Calculated properties

Crystal  Space group  System  Method  Remark  Result
NaSe  C2/m  on the lattice of NaS  LC-ωPBE  -  calculated band-gap energy 6.77 eV
Zr2CoNi  P21/m  -  r²SCAN  without LO-TO splitting  highest-frequency Γ mode without LO–TO splitting 220 cm⁻¹
O9Sc5Y  #157  -  PBEsol  without LO-TO splitting  highest-frequency Γ mode without LO–TO splitting 621 cm⁻¹
HfIn2Zn  I-4m2  -  PET-OMat-S (machine-learned potential)  -  elastic constant C44 40.13 GPa; isotropic Poisson ratio (VRH) 0.344; longitudinal sound speed in the polycrystalline material 3.502 km/s; S-wave velocity of the polycrystalline material 1.707 km/s; Debye temperature from elastic constants 207.5 K
MnTa2Ti2  #69  -  PBEsol  -  density 10.94 g/cc; mean nearest-neighbour distance 2.658 Å; average nearest-neighbor distance around Ta (CN = 14) 3.067 Å
AgBS2  #9  at a pressure of 4 GPa  GW (G0W0@r2SCAN)  -  calculated band-gap energy 1.81 eV
RbTe4TlY2  #187  -  PET-OMat-S (machine-learned potential)  -  V/N 36.6 A^3/atom
SrFe2C2  I4/mmm  -  HSE06  -  calculated band-gap energy 0.00 eV